compound, case, method, remark, result
Ga2O3 in the amorphous state, "O atom (bonded to 3 Ga at 1.88 to 1.98 Å), melt-quench model no. 4, without defects", LAK on r2SCAN geometries, such values missed their lab check; a learned potential made the glass, nuclear quadrupole coupling constant C_Q of ¹⁷O 6.37 MHz
AlCl3 adsorbed on low-cristobalite SiO2(101) with a surface OCH3 density of 4.9 nm⁻², "coverage 0.61 per nm², reacted: split into AlCl2 (on O) and CH3Cl (with CH3 from the surface, unbound), 1 Al-Cl bond opened", HSE06-D3//r2SCAN+rVV10, "not checked against measurements; counts from the monomer, though the vapour can be largely dimers; other products may be lower", reactive adsorption energy from the gas (negative if exothermic) -1.68 eV
CH3N(CH3)CH2CN(CH3)CH3* on Co(0001), -, r2SCAN+rVV10//rev-vdW-DF2, the same calculation in rev-vdW-DF2 missed its lab check, "formation energy referenced to gas-phase CH4, NH3 and H2 5.74 eV"
reaction CH3C(O)CHCHCHCHCH* + O* → CH2C(O)CHCHCHCHCH* + OH* on the Mo(110) surface, -, harmonic transition-state theory on RPBE//rev-vdW-DF2, "the barrier may be too low, as DFT didn't follow the whole path", "log10 of the site-normalized forward rate constant in s⁻¹ at unit coverages, 200 °C -2.3; log10 of the site-normalized forward rate constant in s⁻¹ at unit coverages, 300 °C 0.3; log10 of the site-normalized forward rate constant in s⁻¹ at unit coverages, 400 °C 2.1; log₁₀(k_−1/s⁻¹), reverse step, per site with θ = 1 for each reacting adsorbate, T = 300 °C 6.5"
the gas-phase dissociative ionization e⁻ + Mn(CO) → Mn⁺ + CO + 2 e⁻, -, r2SCAN-D4//ωB97X-D3(BJ), not checked against measurements, thermochemical threshold Eth(0 K) 6.96 eV
reaction Ir(acac)3* → Ir(acac)2* + acac* on Al/Ir-terminated IrAl(110), acac: acetylacetonate, harmonic transition-state theory on RPBE//rev-vdW-DF2, "DFT didn't follow the whole path; the reactant is unbound in this method, so this means little", log10 of the forward rate constant in s⁻¹ at 200 °C 2.0; log10 of the forward rate constant in s⁻¹ at 300 °C 4.0; log10 of the forward rate constant in s⁻¹ at 400 °C 5.4
reaction CCHCH2CCCH2CH2CO* + O* → CCHCHCCCH2CH2CO* + OH* on the Ru(0001) surface, -, optB88-vdW//rev-vdW-DF2, not checked against measurements, "energy change of the surface reaction, each species adsorbed on its own 0.66 eV"
the gas-phase ion-pair formation e⁻ + Pd(allyl) → Pd⁺ + allyl⁻ + e⁻, -, ωB97M-V//ωB97X-D3(BJ), not checked against measurements, thermochemical threshold Eth(0 K) 9.26 eV
trigonal LiNbO3, Y dopant on a Nb site (Y_Nb), HSE06, the host's gap is unsure, (+4/+2) level relative to the valence band maximum 1.23 eV; (+4/+2) level's depth below the conduction band minimum 4.00 eV; (+2/−2) level relative to the valence band maximum 1.46 eV; (+2/−2) level's depth below the conduction band minimum 3.77 eV
cyclo[CH(CH2CH3)CH2CH2CH2CH2] adsorbed on Si-terminated IrSi(011) (axes b < a < c), -, r2SCAN+rVV10//rev-vdW-DF2, the same calculation in rev-vdW-DF2 missed its lab check, binding energy to the surface (negative if bound) -0.76 eV; ΔE_form (ref. CH4(g) and H2(g)) 4.51 eV
"thermal ALD of Ir on Ir(111) from Ir(EtCp)(chd), then H2O", "doses: 10 Pa for 2 s then 100 Pa for 10 s, with 5 s purges, chd: 1,3-cyclohexadiene", a mean-field microkinetic model on optB88-vdW//rev-vdW-DF2 (worse than guessing on published processes), "this model missed its lab check; the model has no sink for the precursor's carbon, so any that stays limits growth; no growth of Ir, with solid C favoured; that may be false, as this functional puts deposition too far uphill; not yet steady", net areal density of Ir atoms added per cycle at 100 °C 0.00 atoms/nm²
gaseous Ru(CO)3(N2), name: tricarbonyl(dinitrogen)ruthenium, binary-encounter-Bethe (BEB) theory on Hartree-Fock orbitals with an ωB97M-V threshold, not checked against measurements; Hartree-Fock's electronic state may differ from DFT's, Maxwellian electron-impact ionization rate coefficient at Te = 2 eV 6e-16 m³/s; Maxwellian electron-impact ionization rate coefficient at Te = 3 eV 3.6e-15 m³/s; Maxwellian electron-impact ionization rate coefficient at Te = 5 eV 2e-14 m³/s; Maxwellian electron-impact ionization rate coefficient at Te = 10 eV 9.7e-14 m³/s
rearranged form of amorphous Si3N4 with NH2 and NH, "one impact of a neutral 15 eV Ar atom, incident along the normal, on a line that passes 1.12 Å from N 4.2 Å below the top and 0.41 Å from Si 5.2 Å below the top, slab at 0 K, depths below the host's highest atom, negative above it", r2SCAN molecular dynamics, "the total energy wasn't well conserved; one trajectory, not a mean; a learned potential made the glass", ΔPE at 286.3 fs 3.38 eV
gaseous BCl2(NHMe), name: dichloro(methylamino)borane, binary-encounter-Bethe (BEB) theory on Hartree-Fock orbitals with an ωB97M-V threshold, not checked against measurements, maximum total electron ionization cross section σ_max 12.5 Å²; electron energy at the peak of the ionisation cross section 74 eV
gaseous SiPh⁻, "triplet, anion of: phenylsilicon", ωB97M-V//ωB97X-D3(BJ), "the singlet is spin-contaminated, so the true gap is probably about twice this", electronic energy of the singlet state with respect to the triplet state 0.24 eV
gaseous MoEt⁻, anion of: ethylmolybdenum, ωB97M-V//ωB97X-D3(BJ), -, ground-state spin multiplicity (2S + 1) 5